Calculated properties

formula & symmetry & system & method & remark & result \\
\hline
SiH$_{2}$* → SiH* + H* on Ru(0001) & - & - & rev-vdW-DF2 & - & Si-H distance in the transition state (breaking bond) 2.31 Å; magnitude of the transition state's imaginary frequency (rigid slab) 297 cm-1; net Bader charge on the adsorbate in the transition state 0.37 e \\
Ti2AlC & P63/mmc & Ag migration by the vacancy mechanism, on Al's site, paired with a vacancy of Al & optB86b-vdW on r2SCAN geometries & the same calculation in r2SCAN missed its lab check; diffusion in real samples may be far faster & activation energy of diffusion with equilibrium vacancies (against bulk Al) 3.70 eV \\
amorphous SiO2 with 4.1 OH per nm² & - & reaction O-H* + HfCl4 → O-HfCl3* + HCl at a full inhibitor layer of CF3COOH (bound by CF3COOH + OH* → C2O2F3* + H2O; 3.4 per nm²), less one molecule per cell,, 1.45 nm² cell & HSE06-D3(BJ)//r2SCAN+rVV10 & not checked against measurements; one patch of a glass that a learned potential made; the slab has a lower form & transition-state energy (relative to the separated reactants) -0.33 eV; activation barrier (from the adsorbed state) 0.58 eV; shift of the transition-state energy by the inhibitor (inhibited less uninhibited surface, each at its best site) 0.40 eV; reaction energy (from the separated reactants to the adsorbed products) -0.45 eV; reaction energy (from the separated reactants to the separated products) -0.46 eV \\
gaseous tris(acetylacetonato)iridium (Ir(acac)3) & - & C atom (bonded to H and 2 C; one of 3 alike), isolated-molecule calculation & r2SCAN on r2SCAN+rVV10 geometries & - & Bader charge of C (ground state) 0.04 e; Bader charge of C (with the core hole, counting its charge) -1.29 e \\
Si(OEt)4 adsorbed on amorphous Si3N4 with 4.3 NH2 and 4.3 NH per nm² & - & associative (non-dissociative) adsorption at 0.86 nm⁻² & RPBE-D3//r2SCAN+rVV10 & not checked against measurements; one small patch, and a learned potential made the glass; the surface is metastable, as it has a lower form & adsorption energy (negative if bound) -0.96 eV \\
a-InGaZnO$_{4}$ (low density, 5.24 g/cc) & - & Zn atom (neighbours O at 1.92, 1.95 and 2.01 Å; H at 1.79 Å; nearest metal Zn at 2.80 Å; 1.79 Å from the defect) at an O vacancy holding one H (charge +1; as H on metal; the missing O was bonded to 1 In, 1 Ga and 1 Zn; nearest metals Zn at 1.8 Å, In at 2.0 Å, Ga at 2.8 Å, Zn at 3.0 Å and Zn at 3.3 Å) & LAK on r2SCAN geometries & such values missed their lab check; a learned potential made the glass; the structure isn't a minimum in HSE06 & quadrupole coupling C_Q of ⁶⁷Zn 17.2 MHz; field-gradient asymmetry η 0.57 \\
2×1-reconstructed Si(100) slab with both atoms of every dimer singly F-terminated & - & C atom (in CO; bonded to O, and to 2 Si of the surface) of reacted CO (inserted into a surface Si-Si bond), adsorbed at a surface density of 0.85 × 10¹⁴ per cm² & r2SCAN ΔSCF on r2SCAN+rVV10 geometries & other products may be lower; less sure, as electrons probably drifted into a level that the hole pulls down & core-level C 1s binding energy (from the vacuum level of the adsorbate-free surface, calibrated to one measured line) 291.65 eV \\
the reaction TaCl2* → TaCl* + Cl* on N-terminated ε-TaN(10-11) & - & - & optB88-vdW//rev-vdW-DF2 & the same calculation in rev-vdW-DF2 missed its lab check & activation barrier from the adsorbed reactant 0.21 eV \\